DFT results

| Compound | Symmetry | Case | Theory | Remark | Result |
|---|---|---|---|---|---|
| ZrCoSi | P4/nmm | - | MACE-MPA-0 (machine-learned potential) | without LO-TO splitting | highest phonon wavenumber at q = 0 (without LO–TO splitting) 379 cm⁻¹ |
| AlGaSe3 | #36 | sheet, 1 ML | rVV10 | - | electron affinity χ 4.31 eV |
| Zr8CN2 (010) surface | #12 | t_film = 11.5 Å | r2SCAN+D3(BJ) | - | E_vac − E_F 3.01 eV |
| ordered Mg0.5Cd0.5S0.5Se0.5 | #156 | Sb dopant on a S site (next to 3 Cd and 1 Mg), 1 out of 8 | HSE | - | calculated largest energy gap near the Fermi level 1.061 eV; calculated energy of the lowest unoccupied state relative to the highest occupied state 0.000 eV; net μ_spin per cell 1 Bohr magnetons; largest atomic spin magnetic moment 0.438 Bohr magnetons |
| NaHF2 | Pnnm | (001) surface, 6.9 Å film | BLYP | doubtful: it includes the strain energy of another functional's geometry | surface formation energy 0.24 J/m² |
| RuNb2 | #164 | - | GGA-PBEsol | - | electronic DOS in a window of about ±0.2 eV centered on the Fermi energy 0.489 states/eV per atom; isotropic shear modulus μ (Hill approximation) 97.34 GPa; aggregate Young's modulus Y (VRH) 256.7 GPa; C11 356.8 GPa; C12 163.9 GPa; C13 184.7 GPa |
| thortveitite (scandium disilicate) | #12 | Br dopant on an O site (site 3 of 3), 1 out of 21 | r²SCAN | - | lattice parameter along the a axis 6.600 Å; lattice parameter b 8.642 Å; length of lattice vector c 4.766 Å; average nearest-neighbor distance at the doped site 2.223 Å; change in average atomic volume 4.873 % |
| ordered Ga0.5Al0.5N (100) surface | #29 | t_film = 8.2 Å | HSE06@PBE | - | electron affinity χ 3.16 eV |